DFT results

We ran r²SCAN with HSE06 band edges on silver in an interstitial position in ZrSiO4 (I41/amd) (optimal growth conditions for doping, Ag at 0 eV on a chemical-potential scale where the pure element is 0) (remark: a lower state may be missing; not checked against measurements) and found that its defect formation energy of the +2 charge state for EF at the valence band edge is 0.21 eV, its defect formation energy of the +1 charge state for EF at the valence band edge is 1.67 eV, its defect formation energy of the 0 charge state for EF at the valence band edge is 6.94 eV, its defect formation energy of the -1 charge state for EF at the valence band edge is 12.11 eV and its E_form (EF at midgap) is 4.90 eV.
When a calcium dopant on a titanium site in tetragonal BaTiO3 (dopant-favourable growth limit, (Δμ_Ca, Δμ_Ti) = (-5.31, -8.88) eV with respect to the elements) is calculated with r²SCAN with HSE06 band edges (remark: the perfect host is probably unstable at 0 K; not checked against measurements), the defect formation energy of the 0 charge state for EF at the valence band edge is 2.64 eV, the defect formation energy of the -2 charge state for EF at the valence band edge is 3.37 eV and the E_form (EF at midgap) is 0.06 eV.